DFT results

When NaMg$_7$C$_{12}$ (C2/m, monoclinic) (dopants close together) is calculated with mBEEF (remark: doubtful: it includes the strain energy of another functional's geometry), the defect–defect interaction energy (negative if attractive) is -0.186 eV.
We ran DFT-r2SCAN on Hg$_{13}$Bi$_2$Se$_9$Te$_6$ (P1, triclinic) (dopants close together) (remark: doubtful) and found that its defect–defect interaction energy (negative if attractive) is -0.586 eV.
When Cd$_5$InHg$_2$Zn$_4$S$_{12}$ (P3m1, trigonal) (far configuration) is calculated with DFT-PBEsol (remark: doubtful: the reference from which the result counts may be unsound), the defect–defect interaction energy (negative if attractive) is 0.035 eV.
When Ag$_4$Hg$_2$Ge$_2$PS$_7$ (Cm, monoclinic) (far configuration) is calculated with DFT-HSE06 (remark: doubtful: it includes the strain energy of another functional's geometry), the defect–defect interaction energy (negative if attractive) is -0.058 eV.
When Sr$_2$Ca$_2$La$_4$In$_7$Sn (Cm, monoclinic) (dopants close together) is calculated with DFT-HSE06 (remark: doubtful: it includes the strain energy of another functional's geometry), the defect–defect interaction energy (negative if attractive) is 0.062 eV.
When CdIn$_5$Al$_6$N$_{12}$ (Amm2, orthorhombic) (dopants close together) is calculated with DFT-HSE06 (remark: doubtful: it includes the strain energy of another functional's geometry), the defect–defect interaction energy (negative if attractive) is 0.107 eV.
When Ta$_4$BiS$_7$ (R$\bar{3}$m, rhombohedral) (far configuration) is calculated with PET-OMAD-S (machine-learned potential) (remark: doubtful: it includes the strain energy of another functional's geometry), the defect–defect interaction energy (negative if attractive) is -0.053 eV.
We ran r²SCAN+SOC on YIn7P8 (Fmmm) (close pair) (remark: doubtful) and found that its defect–defect interaction energy (negative if attractive) is -0.081 eV.
When W$_4$Ir$_4$MnCo$_7$ (Cm, monoclinic) (far configuration) is calculated with r²SCAN+rVV10 (remark: doubtful: it includes the strain energy of another functional's geometry), the defect–defect interaction energy (negative if attractive) is 0.007 eV.
When NaZn$_7$O$_8$ (Fmm2, orthorhombic) (dopants close together) is calculated with r²SCAN+D3(BJ)-ATM (remark: doubtful), the defect–defect interaction energy (negative if attractive) is 0.211 eV.
We ran DFT-PBEsol on Y$_2$Pd$_6$PS$_7$ (R3, rhombohedral) (far configuration) (remark: doubtful) and found that its defect–defect interaction energy (negative if attractive) is -0.010 eV.
We ran DFT-HSE06 on Mg$_7$InCu$_2$Ga$_2$ (I2$_1$2$_1$2$_1$, orthorhombic) (far configuration) (remark: doubtful: it includes the strain energy of another functional's geometry) and found that its defect–defect interaction energy (negative if attractive) is 0.082 eV.